Computed values

1. AlB3N2P2 (010) surface (Cm, No. 8), 6.1 Å thick film: HSE06@PBE calculated E_g 1.81 eV
2. Zn2HfSnO6 (R3), neutral Hf vacancy, 40-atom cell, from the pure elements: r²SCAN (remark: doubtful: it includes the strain energy of another functional's geometry) defect formation enthalpy ΔH_f 17.17 eV
3. vacancy-ordered double perovskite Rb2SnBr6 (Fm-3m), (111) surface, 19.1 Å film: HSE06 electron affinity 4.79 eV
4. monoclinic GaAlO3: r2SCAN+D4 (remark: doubtful: it includes the strain energy of another functional's geometry) formation energy from the elements -2.78 eV per atom
5. NbVN2 (P3m1), (11-20) surface, 6.1 Å film: PBEsol E_vac − E_VBM 4.24 eV
6. HfZrN2O (Cm, No. 8), neutral hafnium vacancy (VHf) (site 1 of 3), calculated in a cell of 30 atoms: r²SCAN average outward relaxation of the first-neighbor shell around the defect 0.229 Å, largest host-atom relaxation distance 0.845 Å
7. ordered LiCl0.75Br0.25 (R-3m, No. 166), neutral lithium vacancy (VLi) (next to 6 Cl), calculated in a cell of 32 atoms: PBE average outward relaxation of the first-neighbor shell around the defect 0.068 Å, largest host-atom relaxation distance 0.327 Å
8. rokühnite (H4FeO2Cl2): PBE largest atomic spin magnetic moment 3.566 Bohr magnetons
9. Ti3Fe5 (Im-3m, No. 229): PBEsol cell length a 5.762 Å
10. ordered CdS0.5Se0.5 (11-20) surface (P3m1, No. 156), 4.2 Å thick film: PET-MAD-S 1.6 (machine-learned potential) surface energy per unit area 0.33 J m⁻²
11. ecandrewsite (ZnTiO3), (0001) facet, 18.8 Å thick film: LDA electron affinity 3.81 eV
12. PbSnO2 (Imma, No. 74), 2D form, 2-layer-thick film: PBE0@PBE E_vac − E_VBM 5.17 eV
13. ordered W0.5Mo0.5Te2, bismuth atom occupying a molybdenum lattice site (BiMo) in a sheet, 1 of 6 replaced: r2SCAN+rVV10 N(E) within ~0.4 eV of E_F 0.291 states/eV per atom
14. GaP: LDA formation energy from the elements -0.39 eV per atom [measured: formation enthalpy -102.5 kJ/mol (zincblende, 300 K)]
15. Sr2MgB2O6 (100) surface (C2/m, No. 12), 12.0 Å thick film: r2SCAN+rVV10 (remark: doubtful: it includes the strain energy of another functional's geometry) surface energy per unit area 1.23 J m⁻²
16. ordered Ge0.875Sn0.125 (P3m1, No. 156), antimony atom occupying a germanium lattice site (SbGe) (site 6 of 7), 1 of 28 replaced: r²SCAN (remark: doubtful: it includes the strain energy of another functional's geometry) ΔE_sub 0.57 eV
17. Sr2CoNiO5 (P4/mmm, No. 123): PBEsol calculated E_g 0.00 eV
18. ordered Hf0.5Zr0.5O2 (100) surface (Pmmn, No. 59), 7.2 Å thick film: rev-vdW-DF2 electron affinity 2.68 eV
19. TiTaCo3Al3 (P-4m2, No. 115), neutral titanium antisite on the tantalum site (TiTa), 32 atoms per supercell, pure elements as reference: PBEsol defect formation enthalpy ΔH_f -0.76 eV
20. rutile SnO2 (001) surface (P42/mnm, No. 136), 8.1 Å thick film: r²SCAN E_vac − E_VBM 6.79 eV [measured: SnO2 (P42/mnm): ionisation energy 8.6 eV]
21. Ge3Si5 (R3m), P substituting for Si (site 2 of 5), 1 in 20: PBEsol cell length a 3.901 Å, c 37.92 Å, mean distance between the dopant and its 4 nearest neighbours 2.378 Å, per-atom volume change ΔV/V_0 -0.681 %
22. magnesiochromite (MgCr2O4), neutral chromium antisite on the magnesium site (CrMg), 28 atoms per supercell, pure elements as reference: r²SCAN (remark: not the ground state) defect formation enthalpy ΔH_f 3.43 eV
23. SiPb (P63mc), (11-20) surface, 8.8 Å film: LDA electron affinity 4.49 eV
24. perovskite CaSnO3: SevenNet-l3i5+D3(BJ) (machine-learned potential) formation energy from the elements -2.38 eV per atom